DFT results

[PET-MAD-S 1.6 (machine-learned potential)] Ir1 Pt1(10-10) slab (#166), 5.5 Å thick: specific surface energy = 2.2 J/m2
[PBE] Ru2 Ta1 Ti1(110) slab (#123), 6.6 Å thick: specific surface energy = 2.3 J/m2
[PBEsol+D3] Bi1 Sb1 Se2 Te1 (#166), two-dimensional crystal, 2L: conduction band minimum below the vacuum level = 4.9 eV
[PET-OMAD-S (machine-learned potential)] Ge9Sn (R3m), neutral Ge vacancy (site 6 of 9), 30-atom cell, Sn-rich: defect formation enthalpy ΔHf = 2.3 eV
[r2SCAN] O8 Sn1 W3 (#71): density of electronic states g(E) within roughly 0.4 eV on either side of the Fermi level = 0.419 states/eV per atom, maximum zone-centre vibrational frequency of the computational cell = 824.8 cm-1
[PBE] MnP-type NiGe(100) slab, 10.8 Å thick: average nearest-neighbour interatomic distance = 2.374 Å, separation of the film's two opposite outermost atomic planes = 10.06 Å, minimum interatomic distance = 2.337 Å
[r2SCAN] HfTi3Si3Ge (Pm): mean bond length at the Ti site for 7-fold coordination = 2.655 Å
[PBEsol] Hf2 N3 Nb1(001) slab (#71), 9.5 Å thick: average nearest-neighbour interatomic distance = 2.165 Å, separation of the film's two opposite outermost atomic planes = 7.810 Å, minimum interatomic distance = 2.122 Å
[r2SCAN] Fe3Co2Pt (P4/mmm): density of electronic states g(E) within roughly 0.2 eV on either side of the Fermi level = 0.480 states/eV per atom, near-EF spin polarization = -46.12 %, largest atomic spin magnetic moment = 3.163 μ_B
[PBE] CaSb2, (010) film, about 9 Å thick: WF = 3.8 eV
[PET-OMAD-S (machine-learned potential)] Cd8Se4Te3S (R3m): incompressibility = 47 GPa
[SevenNet-0+D3(BJ) (machine-learned potential)] Ba3SrZr4O12 (Im-3m): maximum zone-centre vibrational frequency of the computational cell = 786.8 cm-1